At the DFT-r2SCAN level, hexagonal HfPtGa intermetallic (P63mc) shows a mass per unit volume of 13.16 g/cm3, an energy above the lowest-energy combination of other phases of 122 meV per atom, a cohesive energy of 5.88 eV/atom and a total density of states (TDOS) at E_F of 0.86 per eV per atom.
At the DFT-HSE06 level, orthorhombic RbY2SbS5 (Cmc21) shows a calculated minimum direct energy gap of 2.36 eV.